First-principles data

Within r²SCAN, a neutral missing Ba atom (VBa) (site 1 of 2) in Ba₃ZrRu₂O₉ [P6₃/mmc] (30-atom supercell, elemental reference states) is found to have a defect formation energy of 6.69 eV. Ge substituting for Si (5-fold site) in LaFeSi2 [Cmcm] (1 in 16) was studied in GGA-PBEsol, where its substitution energy equals 0.48 eV. Within SOGGA, FeCoNi₁₀ [C2/m] is found to have a net magnetic moment μ of 0.90 μB/atom. a (010)-oriented AgCu₃Au₄Sn₄ surface [C2/m] (d_slab = 6.5 Å) was studied in r2SCAN+D3(BJ)-ATM, where its surface formation energy equals 0.85 J/m². Within r²SCAN, a (101̄1)-oriented TiIr₃ surface [P6₃/mmc] (d_slab = 9.6 Å) is found to have a surface formation energy of 3.01 J/m². a (100)-oriented NbMo₄ surface [I4/m] (d_slab = 10.6 Å) was studied in HSE, where its calculated energy band gap equals 0.00 eV. Si substituting for Bi in Ag4BiSb [F-43m] (1 in 4) was studied in r2SCAN+SOC, where its near-Fermi-level density of states (DOS, window half-width ≈ 0.4 eV) equals 0.381 states/eV per atom. The (100) surface of LiSrBi [P4/nmm] (9.6 Å film) was studied in GGA-PBEsol, where its surface formation energy equals 0.73 J/m². Substitutional Ti on the Cd site (TiCd) in zinc-blende CdSe (1 of 16 replaced) was studied in GGA-PBEsol, where its substitution energy equals 0.30 eV. Ga substituting for Au in PdAuO2 [P63/mmc] (1 in 8) was studied in HSE, where its near-Fermi-level density of states (DOS, window half-width ≈ 0.4 eV) equals 0.392 states/eV per atom. Within HSE, the (101) surface of HfTi2Al4 [I4/mmm] (16.6 Å film) is found to have a work function Φ of 4.49 eV. Within HSE, Mo₃Zn₂N [P4₁32] is found to have a calculated energy gap between occupied and unoccupied states of 0.000 eV. Within PET-OMAD-S (machine-learned potential), substitutional Sr on the La site (SrLa) in LaPt₂B [P3₂12] (1 of 9 replaced) is found to have a substitution energy of 0.85 eV. Within LDA, a (100)-oriented La₂NiAl₄Ge₂ surface [I4/mmm] (d_slab = 8.5 Å) is found to have a work function Φ of 3.63 eV. Within HSE, a (010)-oriented Ba₃In₄Ge₂ surface [C2/m] (d_slab = 7.1 Å) is found to have a work function Φ of 2.99 eV. Within r2SCAN+rVV10, Pb2SnSSe2 [P-3m1] (remark: doubtful: the gap is so narrow that the bands may be inverted) is found to have a hole effective mass (harmonic mean over directions) of 0.095 m_0.